Calculated properties

[HSE06@PBE] ZnSnO₂ in P4mm: theoretical smallest valence-to-conduction band gap at the same k-point = 2.428 eV
[GW (G0W0 from PBE)] YAl5N6 in P-3m1: theoretical smallest valence-to-conduction band gap at the same k-point = 2.125 eV